the gas-phase dissociative electron attachment e⁻ + Cu(NHMe) → Cu⁻ + NHMe by r²SCAN-D4//ωB97X-D3(BJ) (remark: not checked against measurements) → 0 K thermochemical threshold energy 0.93 eV
gas-phase dissociative ionization e⁻ + AlMe2Br → AlMe2 + Br⁺ + 2 e⁻ by r²SCAN-D4//ωB97X-D3(BJ) (remark: not checked against measurements) → 0 K thermochemical threshold energy 16.34 eV
the gas-phase dissociative ionization e⁻ + Si(NMe2)(OMe)3 → Si(NMe2)(OMe)2⁺ + OCH3 + 2 e⁻ by r²SCAN-D4//ωB97X-D3(BJ) (remark: not checked against measurements) → 0 K thermochemical threshold energy 10.65 eV
gas-phase ion-pair formation e⁻ + InH2(OEt) → InH2⁻ + OEt⁺ (rearranged) + e⁻ by CCSD(T)//ωB97X-D3(BJ) (remark: not checked against measurements) → 0 K thermochemical threshold energy 8.34 eV
gas-phase dissociative electron attachment e⁻ + HfCpCl2 → HfCpCl⁻ + Cl by ωB97M-V//ωB97X-D3(BJ) (remark: not checked against measurements) → 0 K thermochemical threshold energy 4.56 eV
gas-phase dissociative electron attachment e⁻ + MeCH=NH → CH3CHN + H⁻, parent molecule: ethanimine by CCSD(T)//ωB97X-D3(BJ) (remark: not checked against measurements) → 0 K thermochemical threshold energy 3.07 eV
SbClBr + Br⁻ channel of DEA to gaseous SbClBr₂ by B2GP-PLYP-D3(BJ)//ωB97X-D3(BJ) (remark: not checked against measurements) → 0 K thermochemical threshold energy -0.47 eV
the gas-phase dissociative electron attachment e⁻ + SiI(NMe2)3 → SiI(NMe2)2 + NMe2⁻ by r²SCAN-D4//ωB97X-D3(BJ) (remark: not checked against measurements) → 0 K thermochemical threshold energy 3.29 eV
dissociative electron attachment to gas-phase Pt(O₂CH) giving O₂CH⁻ and Pt by CCSD(T)//ωB97X-D3(BJ) (remark: not checked against measurements; a ground state's spin is unsure) → 0 K thermochemical threshold energy -0.40 eV
gas-phase dissociative ionization e⁻ + CH2=CMeCOOMe → CH3C(CH2)C(O)OCH2⁺ + H + 2 e⁻, parent molecule: methyl methacrylate by CCSD(T)//ωB97X-D3(BJ) → 0 K thermochemical threshold energy 11.25 eV
I-loss channel forming SiH₂Br⁻ in DEA to gaseous SiH₂BrI by ωB97M-V//ωB97X-D3(BJ) (remark: not checked against measurements) → 0 K thermochemical threshold energy 1.03 eV
dissociative ionization of gaseous Hf(SH) to Hf + SH⁺ + 2 e⁻ by electron impact by r²SCAN-D4//ωB97X-D3(BJ) (remark: not checked against measurements; an atom's spin-orbit lowering may be too small; the neutral has a lower form) → 0 K thermochemical threshold energy 14.20 eV
gas-phase dissociative ionization e⁻ + SnCl3(OSiMe3) → SnCl2(OSiMe3)⁺ (rearranged) + Cl + 2 e⁻ by B2GP-PLYP-D3(BJ)//ωB97X-D3(BJ) (remark: not checked against measurements) → 0 K thermochemical threshold energy 10.27 eV
F-loss channel forming CrF₄⁻ in DEA to gaseous CrF₅ by B2GP-PLYP-D3(BJ)//ωB97X-D3(BJ) (remark: not checked against measurements) → 0 K thermochemical threshold energy -1.80 eV
the gas-phase dissociative electron attachment e⁻ + PdO2 → PdO + O⁻ by r²SCAN-D4//ωB97X-D3(BJ) (remark: not checked against measurements; a ground state's spin is unsure) → 0 K thermochemical threshold energy 1.78 eV
electron-induced heterolytic cleavage CH₃CHF₂ → CH₃CHF⁺ + F⁻ in the gas phase, parent molecule: 1,1-difluoroethane by CCSD(T)//ωB97X-D3(BJ) (remark: not checked against measurements) → 0 K thermochemical threshold energy 9.72 eV
gas-phase dissociative electron attachment e⁻ + GaMe(hfac) → GaMe + hfac⁻, hfac: hexafluoroacetylacetonato by ωB97M-V//ωB97X-D3(BJ) (remark: not checked against measurements) → 0 K thermochemical threshold energy -0.76 eV
the gas-phase dissociative ionization e⁻ + MnS → Mn + S⁺ + 2 e⁻ by CCSD(T)//ωB97X-D3(BJ) (remark: not checked against measurements) → 0 K thermochemical threshold energy 13.04 eV
gas-phase dissociative electron attachment e⁻ + ZrCp(OH)2 → ZrCp(OH)⁻ + OH by B2GP-PLYP-D3(BJ)//ωB97X-D3(BJ) (remark: not checked against measurements; a ground state's spin is unsure) → 0 K thermochemical threshold energy 5.28 eV
gas-phase dissociative ionization e⁻ + TeMe2 → TeMe + CH3⁺ + 2 e⁻ by PBE0-D3(BJ)//ωB97X-D3(BJ) (remark: not checked against measurements) → 0 K thermochemical threshold energy 12.19 eV
the gas-phase dissociative ionization e⁻ + SiH(NHMe) → Si(NHMe) + H⁺ + 2 e⁻ by r²SCAN-D4//ωB97X-D3(BJ) (remark: not checked against measurements) → 0 K thermochemical threshold energy 16.68 eV
gas-phase ion-pair formation e⁻ + LaCl3(SMe2) → LaCl2(SMe2)⁺ + Cl⁻ + e⁻ by B2GP-PLYP-D3(BJ)//ωB97X-D3(BJ) (remark: not checked against measurements) → 0 K thermochemical threshold energy 7.15 eV
Br⁺ fragment ion production via e⁻ + LaBr₂ → LaBr + Br⁺ + 2e⁻ in the gas phase by CCSD(T)//ωB97X-D3(BJ) (remark: not checked against measurements; a ground state's spin is unsure) → 0 K thermochemical threshold energy 16.15 eV
H⁺ fragment ion production via e⁻ + CoH(CO)₂ → Co(CO)₂ + H⁺ + 2e⁻ in the gas phase by PBE0-D3(BJ)//ωB97X-D3(BJ) (remark: not checked against measurements; the double hybrid and the other functionals disagree) → 0 K thermochemical threshold energy 15.79 eV